Calculations on PrNi$_4$Cd(100) surface [F-43m] (terminated by a half-occupied layer of Pr over 2 Ni) with DFT-r2SCAN yield a Pr surface-atom displacement along the outward normal, referenced to the slab center of -0.13 angstrom.

Calculations on MnP-type iron arsenide(101) surface [Pnma] (terminated by As over Fe$_2$As) with DFT-r2SCAN yield an As surface-atom displacement along the outward normal, referenced to the slab center of 0.04 angstrom.

With r²SCAN+U, we obtain for a (100) slab of Ag$_2$VO(P$_2$O$_7$) [P2$_1$/c] (terminated by O (out of AgO) over Ag (out of AgO) and OP) an O surface-atom displacement along the outward normal, referenced to the slab center of -0.03 angstrom.

Calculations on the (100) surface of Ti4NiPd [P4/mmm] (ending in half a plane of Ti2Pd over Ti2Ni) with DFT-r2SCAN yield a Ti surface-atom displacement along the outward normal, referenced to the slab center of -0.26 angstrom and a Pd surface-atom displacement along the outward normal, referenced to the slab center of -0.04 angstrom.

Calculations on HfSn(100) surface [P2$_1$3] (terminated by HfSn over HfSn) with DFT-r2SCAN yield a Sn surface-atom displacement along the outward normal, referenced to the slab center of 0.01 angstrom and a Hf surface-atom displacement along the outward normal, referenced to the slab center of -0.35 angstrom.

With DFT-r2SCAN, we obtain for SrCu$_4$Sn$_2$(110) surface [I4/mcm] (terminated by a half-occupied layer of Sr over Sn) a Sr surface-atom displacement along the outward normal, referenced to the slab center of -0.20 angstrom.

With r²SCAN+rVV10, we obtain for CuInGeSe$_4$(100) surface [I-4] (terminated by a half-occupied layer of Se over a half-occupied layer of Se and CuInGe) a Se surface-atom displacement along the outward normal, referenced to the slab center of -0.01 angstrom.

With DFT-r2SCAN, we obtain for anti-CdI2-type dititanium oxide(01-11) surface [P-3m1] (terminated by Ti over O) a Ti surface-atom displacement along the outward normal, referenced to the slab center of -0.09 angstrom.

Calculations on rock-salt mercuric selenide(110) surface [Fm-3m] (terminated by HgSe over HgSe) with DFT-r2SCAN yield a Hg surface-atom displacement along the outward normal, referenced to the slab center of -0.20 angstrom and a Se surface-atom displacement along the outward normal, referenced to the slab center of 0.00 angstrom.

With DFT-r2SCAN, we obtain for Sr$_2$Cu$_2$HfS$_5$(31-1) surface [C2/m] (terminated by Cu over SrS) a Cu surface-atom displacement along the outward normal, referenced to the slab center of -0.58 angstrom.

With r²SCAN+rVV10, we obtain for Ba$_2$LaInTe$_5$(100) surface [Cmc2$_1$] (terminated by Ba$_2$LaInTe$_5$ over Ba$_2$LaInTe$_5$) a Ba surface-atom displacement along the outward normal, referenced to the slab center of -0.25 angstrom, a La surface-atom displacement along the outward normal, referenced to the slab center of -0.18 angstrom and an In surface-atom displacement along the outward normal, referenced to the slab center of -0.45 angstrom.

With r²SCAN+rVV10, we obtain for CH$_5$B$_9$Br$_5$Cs(001) surface [P4/nmm] (terminated by a half-occupied layer of Cs over Br) a Cs surface-atom displacement along the outward normal, referenced to the slab center of -0.50 angstrom.

Calculations on Bi$_4$Ru$_2$O$_{11}$(001) surface [P-1] (terminated by a half-occupied layer of O over O) with DFT-r2SCAN yield an O surface-atom displacement along the outward normal, referenced to the slab center of -0.05 angstrom.

Calculations on a (0001) slab of shandite (Ni$_3$Pb$_2$S$_2$) (terminated by a half-occupied layer of Pb over S) with DFT-r2SCAN yield a Pb surface-atom displacement along the outward normal, referenced to the slab center of -0.11 angstrom.

With DFT-r2SCAN, we obtain for the (10-11) surface of B6P [R-3m] (ending in P over B) a P surface-atom displacement along the outward normal, referenced to the slab center of 0.09 angstrom.

Calculations on a (100) slab of thallium zinc phosphate (TlZnPO$_4$) [P2$_1$] (terminated by Tl over O) with DFT-r2SCAN yield a Tl surface-atom displacement along the outward normal, referenced to the slab center of -0.23 angstrom.

With r²SCAN+rVV10, we obtain for RbAuSe(100) surface [Cmcm] (terminated by RbAuSe over RbAuSe) a Rb surface-atom displacement along the outward normal, referenced to the slab center of -0.06 angstrom, an Au surface-atom displacement along the outward normal, referenced to the slab center of 0.00 angstrom and a Se surface-atom displacement along the outward normal, referenced to the slab center of 0.04 angstrom.

Calculations on the (001) surface of L10 PtZn [P4/mmm] (ending in half a plane of Zn over Pt) with DFT-r2SCAN yield a Zn surface-atom displacement along the outward normal, referenced to the slab center of -0.32 angstrom.

With DFT-r2SCAN, we obtain for Li$_2$BaSi(011) surface [Pmmn] (terminated by LiBa over Si) a Ba surface-atom displacement along the outward normal, referenced to the slab center of -0.13 angstrom and a Li surface-atom displacement along the outward normal, referenced to the slab center of -0.14 angstrom.

Calculations on NaFe(SO$_4$)F·2H$_2$O(100) surface [P2$_1$/m] (terminated by 2 H over Na) with r²SCAN+U yield a H surface-atom displacement along the outward normal, referenced to the slab center of -0.80 angstrom.

With DFT-r2SCAN, we obtain for NaY(PO$_4$)F(110) surface [C2/m] (terminated by F over O) a F surface-atom displacement along the outward normal, referenced to the slab center of 0.45 angstrom.

Calculations on YPdGa$_2$Al$_4$(102) surface [P4/mmm] (terminated by Al over Ga) with DFT-r2SCAN yield an Al surface-atom displacement along the outward normal, referenced to the slab center of -0.29 angstrom.

Calculations on a (001) slab of barium cuprate (BaCuO$_2$) [Cmcm] (terminated by BaCuO$_2$ over BaCuO$_2$, pattern: 1 of 2 that end so) with DFT-r2SCAN yield a Ba surface-atom displacement along the outward normal, referenced to the slab center of 0.01 angstrom and a Cu surface-atom displacement along the outward normal, referenced to the slab center of -0.13 angstrom.

Calculations on Zr$_2$RuAl$_3$(10-10) surface [P6$_3$/mmc] (terminated by Zr$_2$Al over 2 Al) with DFT-r2SCAN yield an Al surface-atom displacement along the outward normal, referenced to the slab center of 0.06 angstrom and a Zr surface-atom displacement along the outward normal, referenced to the slab center of -0.15 angstrom.

Calculations on Sr$_2$PtSn$_2$(001) surface [C2/m] (terminated by SrSn over Sr) with DFT-r2SCAN yield a Sn surface-atom displacement along the outward normal, referenced to the slab center of -0.06 angstrom and a Sr surface-atom displacement along the outward normal, referenced to the slab center of 0.11 angstrom.

Calculations on Ca$_2$ZnSi$_3$(001) surface [Fmmm] (terminated by a half-occupied layer of Ca over ZnSi) with DFT-r2SCAN yield a Ca surface-atom displacement along the outward normal, referenced to the slab center of -0.11 angstrom.

Calculations on Ba$_6$Hf$_5$S$_{16}$(001) surface [I4/mmm] (terminated by S over Ba) with r²SCAN+rVV10 yield a S surface-atom displacement along the outward normal, referenced to the slab center of 0.02 angstrom.

Calculations on Ba$_3$Ti$_2$O$_7$(100) surface [I4/mmm] (terminated by Ba$_3$Ti$_2$O$_7$ over Ba$_3$Ti$_2$O$_7$) with DFT-r2SCAN yield a Ti surface-atom displacement along the outward normal, referenced to the slab center of -0.17 angstrom and a Ba surface-atom displacement along the outward normal, referenced to the slab center of -0.07 angstrom.

Calculations on Ti$_3$B$_2$(110) surface [P4/mbm] (terminated by a half-occupied layer of Ti over Ti) with DFT-r2SCAN yield a Ti surface-atom displacement along the outward normal, referenced to the slab center of -0.05 angstrom.

With DFT-r2SCAN, we obtain for β-barium orthotitanate(001) surface (terminated by Ba over O) a Ba surface-atom displacement along the outward normal, referenced to the slab center of -0.17 angstrom.

Calculations on La$_2$CuScTe$_5$(010) surface [Cmc2$_1$] (terminated by Te over ScTe) with r²SCAN+rVV10 yield a Te surface-atom displacement along the outward normal, referenced to the slab center of 0.10 angstrom.

Calculations on Eu$_3$Bi$_2$S$_4$F$_4$(103) surface [I4/mmm] (terminated by S (out of SF) over Bi, F (out of SF) and Eu) with r²SCAN+rVV10 yield a S surface-atom displacement along the outward normal, referenced to the slab center of 0.03 angstrom.